- wurtz-stannite Ag2CdSiS4: r²SCAN gap slope with pressure 40.0 meV/GPa, calculated gap slope with log volume -2.41 eV, calculated least direct gap slope with log volume -2.41 eV, hydrostatic bulk modulus 60.3 GPa
- monoclinic MnSb4SeS6 (space group C2/m): r²SCAN+rVV10 gap slope with pressure -51.9 meV/GPa, calculated gap slope with log volume 1.48 eV, calculated least direct gap slope with log volume 1.48 eV, log moment slope with log volume 0.04, hydrostatic bulk modulus 28.6 GPa
- monoclinic Pb2GeF8 (space group C2/m): r²SCAN gap slope with pressure -52.7 meV/GPa, calculated gap slope with log volume 2.88 eV, calculated least direct gap slope with log volume 1.33 eV, hydrostatic bulk modulus 54.6 GPa
- rhombohedral Ca2LuSbO6 (space group R-3): r²SCAN gap slope with pressure 49.8 meV/GPa, calculated gap slope with log volume -7.33 eV, calculated least direct gap slope with log volume -6.07 eV, hydrostatic bulk modulus 147 GPa
- LiYbAlF6 (space group P-31c): r²SCAN gap slope with pressure 14.8 meV/GPa, calculated gap slope with log volume -1.10 eV, calculated least direct gap slope with log volume -1.14 eV, hydrostatic bulk modulus 74.2 GPa
- orthorhombic Bi3AlS6 (space group Cmc2_1): r²SCAN+rVV10 gap slope with pressure 28.8 meV/GPa, calculated gap slope with log volume -1.70 eV, hydrostatic bulk modulus 59.2 GPa
- rhombohedral BiCrO3 (space group R3c): r²SCAN+U gap slope with pressure -12.4 meV/GPa, calculated gap slope with log volume 1.66 eV, calculated least direct gap slope with log volume 1.14 eV, log moment slope with log volume 0.19, hydrostatic bulk modulus 133 GPa
- LiLa2MoO6 (space group P21/c): r²SCAN+U gap slope with pressure -20.7 meV/GPa, calculated gap slope with log volume 2.03 eV, calculated least direct gap slope with log volume 1.24 eV, log moment slope with log volume 0.52, hydrostatic bulk modulus 98.2 GPa
- triclinic C20H20N2O8Zn (space group P-1): r²SCAN+rVV10 gap slope with pressure 15.9 meV/GPa, calculated gap slope with log volume -0.33 eV, calculated least direct gap slope with log volume -0.39 eV, hydrostatic bulk modulus 20.5 GPa
- monoclinic LiCoF4 (space group P2_1/c): r²SCAN+U gap slope with pressure -1.5 meV/GPa, calculated gap slope with log volume 0.10 eV, calculated least direct gap slope with log volume 0.06 eV, log moment slope with log volume 0.03, hydrostatic bulk modulus 68.3 GPa
- tetragonal BaSrAg2Te2F2 (space group P4mm): r²SCAN gap slope with pressure 64.7 meV/GPa, calculated gap slope with log volume -3.08 eV, calculated least direct gap slope with log volume -3.08 eV, hydrostatic bulk modulus 47.6 GPa
- monoclinic RhSnTe (space group P2_1/c): r²SCAN gap slope with pressure 5.4 meV/GPa, calculated gap slope with log volume -0.54 eV, calculated least direct gap slope with log volume -0.52 eV, hydrostatic bulk modulus 101 GPa
- monoclinic C2N3S3 (space group P2_1/c): r²SCAN+rVV10 gap slope with pressure -185 meV/GPa, calculated gap slope with log volume 2.54 eV, calculated least direct gap slope with log volume 2.66 eV, log moment slope with log volume 2.03, hydrostatic bulk modulus 13.7 GPa
- YBiO3 (space group Pnma): r²SCAN gap slope with pressure 7.4 meV/GPa, calculated gap slope with log volume -0.91 eV, calculated least direct gap slope with log volume -0.91 eV, hydrostatic bulk modulus 122 GPa
- orthorhombic Mg4Te3S (space group Pmn2_1): r²SCAN+rVV10 gap slope with pressure 92.3 meV/GPa, calculated gap slope with log volume -4.00 eV, calculated least direct gap slope with log volume -4.06 eV, hydrostatic bulk modulus 43.3 GPa
- C11H12F2O4 (space group C2): r²SCAN+rVV10 gap slope with pressure -164 meV/GPa, calculated gap slope with log volume 2.33 eV, calculated least direct gap slope with log volume 1.33 eV, hydrostatic bulk modulus 14.2 GPa